DFT-r2SCAN predicts that an O atom (bonded to 1 In and 2 Ga; 3.75 Å from the defect) at interstitial H (charge +1; as a hydroxyl; nearest metals Zn at 2.5 Å, In at 2.6 Å, Zn at 2.6 Å, In at 2.8 Å and In at 3.0 Å) in reduced-density amorphous InGaZnO4 (ρ = 4.75 g cm⁻³) (remark: such values missed their lab check; a learned potential made the glass) has a ¹⁷O NMR quadrupolar coupling parameter C_Q of 4.37 MHz and a quadrupolar asymmetry parameter ηQ of 0.23.
r2SCAN on r2SCAN+rVV10 geometries gives a Sn atom (bonded to 4 Cl, and to Si of the surface) of intact adsorbed SnCl4 on pristine NiSi(010) in the Pnma setting with b as the smallest lattice parameter (coverage 0.89 per nm²) (remark: the thin slab distorts; the surface is metastable, as it has a lower form; partly dissociated, with a bond stretched by over 18%; at best metastable, as a reacted form is lower) a ground-state q_Bader(Sn) of 1.30 e, a Bader charge on core-ionised Sn, counting the hole's positive charge of 1.40 e and an adsorbate's uptake of Bader electrons in response to core ionisation (overstates the charge transfer) of 0.79.
DFT-r2SCAN predicts that an oxygen–aluminum divacancy in rhombohedral AlLaO3 (in its lowest form at each charge) (remark: not checked against measurements) has a (−/2−) defect level above the top of the valence band of 3.44 eV.
r2SCAN+rVV10 gives a free-standing (111) film of 5 cation layers cut from polar orthorhombic (Pca21) HfO2 (polar axis c, with 1 × (O replaced by 2 F) on each face per 45 Å² cell) (remark: not checked against measurements; the k-mesh can miss a band edge) an ionization potential E_vac − E_VBM at the positively polarized surface of 5.86 eV, an E_vac − E_VBM at the negative polar surface of 8.20 eV, an Eea (positively polarised face) of 2.75 eV, an electron affinity of the negative polar surface of 5.09 eV and a computed VBM–CBM gap (counting any surface states) of 3.10 eV.
transition-state theory on r2SCAN+rVV10 predicts that bis(ethylcyclopentadienyl)ruthenium adsorbed on a full inhibitor layer of aniline (bound by aniline → C6H6N* + ½ H2; 2.6 per nm²), less one molecule per cell, on Mo (110), bare (1.54 nm² cell, gas at 10 Pa) (remark: not checked against measurements; with estimated vibrations) has a log10 of the equilibrium fractional coverage of the molecular (non-dissociated) precursor state at 250 °C, ignoring its reactions of -2.2.
RPBE//rev-vdW-DF2 gives N-precovered Ru(0001) (5.9 N per nm²) with adsorbed CN (1.02 nm² cell) (remark: the same calculation in rev-vdW-DF2 missed its lab check on clean surfaces) a reaction energy to form it from the gases CH4, NH3 and H2 of 2.99 eV and an adsorption energy penalty vs. the clean surface (positive = weaker binding) of 0.69 eV.
transition-state theory with Eckart tunneling on PBE0-D3(BJ)//ωB97X-D3(BJ) gives the gas-phase silylation SiCl(CH3)3 + Si2H6 → CH3SiCl(CH3)SiH3 + SiH3CH3 (remark: not checked against measurements) a common logarithm of the high-pressure limiting rate coefficient in cm³ molecule⁻¹ s⁻¹ at 100 °C of -59.8, a common logarithm of the high-pressure limiting rate coefficient in cm³ molecule⁻¹ s⁻¹ at 200 °C of -50.4, a common logarithm of the high-pressure limiting rate coefficient in cm³ molecule⁻¹ s⁻¹ at 300 °C of -44.3 and a common logarithm of the high-pressure limiting rate coefficient in cm³ molecule⁻¹ s⁻¹ at 400 °C of -39.9.
harmonic transition-state theory on RPBE//rev-vdW-DF2 predicts that the reaction RhCl* + H* → Rh* + HCl* on Si-terminated MnP-type RhSi(011) (axes b < a < c) has a log10 of the forward reaction rate per site in s⁻¹ at unit coverages and 200 °C of 0.8, a log10 of the forward reaction rate per site in s⁻¹ at unit coverages and 300 °C of 3.1, a log10 of the forward reaction rate per site in s⁻¹ at unit coverages and 400 °C of 4.7 and a log10 of the reverse rate constant in s⁻¹ at 300 °C, per site at unit coverages of 12.4.
DFT-r2SCAN predicts that an O atom (bonded to 3 In; to 4 In without the defect; 2.79 Å from the defect) at an O vacancy (charge +2; the missing O was bonded to 3 In; nearest metals In at 2.2 Å, In at 2.4 Å, In at 2.6 Å, In at 3.2 Å and In at 3.6 Å) in amorphous In2O3 (remark: such values missed their lab check; a learned potential made the glass) has a ¹⁷O NMR quadrupolar coupling parameter C_Q of 5.39 MHz and a quadrupolar asymmetry parameter ηQ of 0.26.
transition-state theory on r2SCAN+rVV10 predicts that the reaction MoO2Cl2 → MoO2Cl2* (between the inhibitors) at a full inhibitor layer of pyridine (bound by pyridine → C5H4N* + ½ H2; 4.7 per nm²) on bare W(110) (1.48 nm² cell, gas at 10 Pa) (remark: not checked against measurements; from a constrained structure, not a true saddle; the adsorbed precursor is ionized, so this holds only at about one per cell; the inhibitors move aside, over an unknown barrier; the product can fall back, so it assumes a further step that takes 1 s; the top may be a constrained point on the way into the layer; with estimated vibrations) has a log10 of the net rate per site in s⁻¹ at 250 °C, ignoring competing reactions of 3.7, a log10 of the net rate per site in s⁻¹ at 400 °C, ignoring competing reactions of -0.2 and a log10 of the net rate per site in s⁻¹ at 550 °C, ignoring competing reactions of -2.7.
r2SCAN-D4//ωB97X-D3(BJ) gives the gas-phase dissociative electron attachment e⁻ + SnCl2(SMe2) → SnCl(SMe2)⁻ (as loosely held pieces) + Cl (remark: not checked against measurements) a thermochemical onset at 0 K of 3.12 eV.
B2GP-PLYP-D3(BJ)//ωB97X-D3(BJ) gives the gas-phase EI fragmentation ZrF(NH2) + e⁻ → [Zr(NH2)]⁺ + F + 2e⁻ (remark: not checked against measurements; a ground state's spin is unsure) a thermochemical onset at 0 K of 12.68 eV.